compound; space group; system; method; elastic Debye temperature [K]
Li2PtSr; Cmcm; -; HSE06 hybrid DFT; 203.9
MgBeSi2P4; I-4; -; DFT (PBEsol); 549.9
BGaZr2; R-3m; -; DFT (PBEsol); 395.3
BiCsNa2; Pmmn; -; DFT (PBEsol); 120.3
AgGa2LiSe4; I-4; -; HISS; 238.9
BC3Ru2; Fmm2; -; HSE06 hybrid DFT; 715.7
Cd2MnN4P; Amm2; same cell size and shape as Zn2MnPN4; DFT (PBEsol); 285.3
Cd3Si2Y2; C2/m; same cell size and shape as Y2Al3Si2; DFT (PBEsol); 361.0
Ti2InTe4; P2/m; on the lattice of Zr2InTe4; DFT (PBEsol); 173.6
Ge3O4; Pbam; -; r2SCAN meta-GGA; 371.4
BaCa2Sn; Cmcm; -; AM05; 192.6
CsLaTe2; P63/mmc; -; r2SCAN meta-GGA; 159.1